| Compound | Space group | Functional | Elastic shear modulus [GPa] | Young's modulus (Y) [GPa] | Poisson's ratio | Mass density [g/cm3] | Bulk modulus (K) [GPa] | Universal anisotropy index A^U |
|---|---|---|---|---|---|---|---|---|
| calcium palladium tin oxide Ca2PdSnO6 | P2_1/c, #14 | r2SCAN | 79.7 | 206 | 0.29 | 5.60 | 168 | 0.20 |
| Ba2Mg2Sb2O | P6_3/mmc, #194 | r2SCAN+rVV10 | 29.1 | 71.9 | 0.24 | 4.89 | 45.2 | 0.22 |
| intermetallic Zr6CuZn | Pm-3, #200 | r2SCAN | 44.9 | 117 | 0.31 | 6.90 | 102 | 0.46 |
| PdCu2 | C2/m | r2SCAN | 49.3 | 135 | 0.37 | 10.2 | 170 | 2.5 |